Within DFT-r2SCAN, an O atom (bonded to 2 Ga and 1 Zn; 3.11 Å from the defect) at an O vacancy holding one H (charge -1; as H on metal; the missing O was bonded to 1 Ga and 3 Zn; nearest metals Ga at 1.6 Å, Zn at 1.6 Å, Ga at 2.0 Å, Ga at 3.2 Å and Ga at 3.3 Å) in amorphous InGaZnO_x (In/Ga/Zn molar ratio 1/3/2) (remark: not checked against measurements; a learned potential made the glass; it may ionize in a larger cell; metals trap two of the electrons, and in HSE06 such forms are almost never as stable as charge +1; without the cell's charged background, about 0.2 eV higher per unit of positive charge; with the core hole its sign may differ) is found to have an initial-state O 1s binding-energy shift (relative to its element's mean in the defect-free film) of -0.23 eV and an initial-state O 1s binding-energy shift (relative to the same atom without the defect) of -0.17 eV.
An N atom (in C12H30HfN3; bonded to 2 C and Hf; one of 3 alike) of the adsorbed product of the step O-H* + Hf(NEt2)4 → O-Hf(NEt2)3* + HNEt2 on hydroxylated α-cristobalite SiO2(101) (single silanols, 4.9 OH/nm²) (coverage 0.61 per nm²) was studied in PBEsol ΔSCF on r2SCAN+rVV10 geometries (remark: its lab check passed, but had no case like this; the product may have lower forms), where its core-level N 1s binding energy (from the vacuum level of the adsorbate-free surface, calibrated to one measured line) equals 402.95 eV.
dissociation of adsorbed Ir(cyclo[CCHCHCHCH])(CO)2 into Ir(CO)2* and cyclo[CCHCHCHCH]* on Ir(211) was studied in r2SCAN+rVV10//rev-vdW-DF2 (remark: the same calculation in rev-vdW-DF2 missed its lab check; no saddle, and the path may rise further), where its energy of the proposed path's top above the adsorbed reactant equals 0.48 eV.
amorphous indium gallium oxide (1:2 In:Ga) with one O replaced by N (at an O site originally bonded to Ga at 1.79 Å, Ga at 1.83 Å) was studied in DD-PBE0 (remark: a learned potential made the glass; not checked against measurements, and a related check on crystals missed; one site in one model), where its reaction energy of filling the O vacancy (negative if favourable) (from ½N2, charge 0 when empty and -1 when filled, Fermi level at the conduction band minimum) equals 0.29 eV and its reaction energy of filling the O vacancy (negative if favourable) (from ½N2, charge +2 when empty and -1 when filled, Fermi level at the conduction band minimum) equals -3.04 eV.
Within DFT-HSE06, the nitrogen-vacancy pair (N_O–Va_Al) in corundum (Al2O3) (charge -1, spin 1/2, about C1 symmetry, nucleus: Al with 5 O at 1.76 to 2.10 Å and 1 N at 2.01 Å, 2.01 Å from the atom with the most spin) is found to have a quadrupole coupling eQVzz/h of ²⁷Al of 5.85 MHz, a field-gradient asymmetry η of 0.27, a net spin on the atom (in its Voronoi cell) of -0.004 electrons, a net s spin on the atom (in its PAW sphere) of -0.002 electrons and a net p spin on the atom (in its PAW sphere) of -0.004 electrons.
Within transition-state theory on r2SCAN+rVV10, the reaction B-N + NH3 → B-NH2 + H-N of one molecule with one B-N bond in amorphous SiBCN with 8% H (modelled as Si28B24N54C8H10) (at one 1.44 Å bond picked as typical, with the attacked B bonded to 2 N and 1 C, and the leaving N to 2 B and 1 Si at angles of 98° and 129° to the bond) (remark: not checked against measurements; the glass is a bond-switching model; this glass's gap and easiest reactions may be those of defects; may be several orders of magnitude too high; the attacked bond doesn't fully break; no tunnelling or back reaction) is found to have a log10 of the rate constant in s⁻¹ (once the molecule is beside the bond, 25 °C) of -5.8 and a log10 of the rate per bond in s⁻¹ (in equilibrium with the gas at 1 bar, 25 °C) of -11.0.
Within HSE06 on r2SCAN+rVV10 geometries, a free-standing (101) slab of polar orthorhombic (Pca21) Hf0.5Zr0.5O2 with 6 cation layers (polar axis c, Hf and Zr in alternate planes, bare) (remark: this method missed its lab check; the k-mesh can miss a band edge) is found to have an ionisation energy (from the bulk band edge, polarization's positive face) of 7.24 eV and an ionisation energy (from the bulk band edge, polarization's negative face) of 8.22 eV.
the reaction SiH2SiH2* → 2 SiH2* on Si-terminated tetragonal WSi2(112) was studied in rev-vdW-DF2, where its Si-Si distance in the transition state (breaking bond) equals 3.07 Å, its magnitude of the transition state's imaginary frequency (rigid slab) equals 145 cm-1, its net Bader charge on the adsorbate in the transition state equals 0.07 e and its zero-point correction to the forward barrier equals -0.05 eV.
Within r2SCAN+rVV10, La/Na co-substituted Sr3Ti2O7 (Ruddlesden-Popper phase, 2 La and 2 Na replacing Sr in 2 f.u.) (lowest arrangement found, stress-free, space group Cc, the ideal Ruddlesden-Popper cell's axes a ≤ b) (remark: not checked against measurements; the cell is polar, so this may be a frozen ferroelectric's response; includes local shifts around the defects) is found to have an ionic polarization from formal charges of 10.7 μC/cm².
The reaction OH* + MeSO3H → O3SMe* + H2O (surface group's replacement) on hydroxylated wz-ZnO(0001) with 5.6 bridging OH per nm² (1.08 nm² cell) was studied in rev-vdW-DF2//r2SCAN+rVV10 (remark: not checked against measurements; the polar slab has an unscreened field; the product isn't quite the equation's), where its reaction energy (from the separated reactants to the separated products) equals -1.44 eV, its reaction energy (from the separated reactants to the adsorbed products, before desorption) equals -2.58 eV and its desorption energy of the gaseous product equals 1.14 eV.
Within DFT-r2SCAN, L12 Al3Li(111) with a flat, clean surface (primitive surface cell) is found to have a relaxation of the top interlayer spacing (negative if it contracts) of 1.1 %.
orthorhombic CoB (Pnma, #62) (r2SCAN structure, axes b < c < a) was studied in DFT-r2SCAN (remark: it has a gap, or nearly one, in some functional, so may be no metal), where its ballistic conductance per area (across the (111) plane) equals 0.0556 ×10¹⁵ S/m².